DFT results

Task: estimate the evGW0@r2SCAN result for AgBrCl3Ga (P1).
Answer: calculated energy band gap 6.07 eV